Mn_Al at the CSL interface between Al3Sc(111) and bilayer graphene, area per solute 0.87 nm², commensurate at 3:16 surface cells, twist angle of 30°, in-plane strains of 1.8% and 1.8% in the graphene by r2SCAN+rVV10 (remark: not checked against measurements; an idealized interface, with no sites tried inside the graphene) → energy of the solute at its most stable segregation site minus that on a substitutional site in bulk Al3Sc 0.22 eV
substitutional Co on the Sc sublattice at the L12 Al3Sc Σ11[1-10](113) STGB, solute on the Sc site 1.5 Å away from the interface plane, boundary area of 1.11 nm² per solute atom by DFT (r2SCAN) (remark: not checked against measurements) → energy of the segregated solute minus that of the solute on a substitutional site in bulk Al3Sc -1.11 eV